{"compound": "orthorhombic TlIn₄I₄Br", "space_group": "Immm, No. 71", "method": "DFT-HSE06", "alloy formation enthalpy from the Immm parent compounds TlIn₄I₅ and TlIn₄Br₅ [meV atom⁻¹]": 3.047}